Within PET-OMAD-S (machine-learned potential), GaIn₃As₃Sb (space group P4/mmm) is found to have a cell volume per atom of 23.1 Å³/atom.
Gd2S3-type yttria (space group Pnma) (+1.6% (001) biaxial strain) was studied in PET-MAD-S 1.6 (machine-learned potential), where its E_strained − E_unstrained equals 5.655 meV/atom and its average in-plane stress (σxx + σyy)/2 (tensile > 0) equals 4.267 GPa.
W₂TiHfSi₂ (space group Amm2) was studied in MACE-MPA-0 (machine-learned potential), where its bulk modulus B0 equals 229 GPa.
ZnBAsO₅ (space group P3₁21) was studied in DFT (r2SCAN), where its cell volume per atom equals 10.3 Å³/atom.